Computed values

- CsCl-type BaO: SevenNet-0 (machine-learned potential) formation energy -2.2 eV per atom; vs expt.: BaO (NaCl type, Fm-3m): formation enthalpy -553.5 kJ/mol (298 K)
- Hg5CdS2Se4 (#1): PET-MAD-S 1.6 (machine-learned potential) formation energy -0.3 eV per atom
- CuInSeS (P-4): SCAN+rVV10 (remark: doubtful: it includes the strain energy of another functional's geometry) formation energy -0.6 eV per atom
- TaMg3O4 (#65): GGA-PBEsol formation energy -2.3 eV per atom
- Sc2O3 (R-3c): LDA formation energy -3.9 eV per atom; vs expt.: Sc2O3 (C-type (bcc), Ia-3): formation enthalpy -1909 kJ/mol (298.15 K)
- ordered CuInTe1.5S0.5 (#5): PET-OMAD-S (machine-learned potential) formation energy -0.3 eV per atom
- MgTl2CdF6 (P4/mmm): vdW-DF-cx (remark: doubtful: it includes the strain energy of another functional's geometry) formation energy -2.5 eV per atom
- PbHgDy (#216): GGA-PBEsol formation energy -0.4 eV per atom
- SnMgN2 (#8): PBEsol+D3 (remark: doubtful: it includes the strain energy of another functional's geometry) formation energy -0.5 eV per atom
- Ga2NbZr3C2 (#164), P-3m1 order with 17% unlike pairs: GGA-PBEsol formation energy -0.8 eV per atom
- Nb2MgS4 (#58): SOGGA formation energy -1.3 eV per atom
- Mn2ScP2 (#139): r²SCAN (remark: doubtful: it relaxed to a cell whose proportions differ from the given one's by over 8%) formation energy -0.9 eV per atom
- PtTe (#194): AM05 formation energy -0.2 eV per atom
- Ag2Sn3GeTe6 (C2/m): r²SCAN formation energy -0.2 eV per atom
- MgMnNb6 (#200): HSE06 formation energy 0.4 eV per atom
- HfSnS2Te2 (P-3m1): HSE06+D3(BJ) (remark: doubtful: it includes the strain energy of another functional's geometry) formation energy -0.7 eV per atom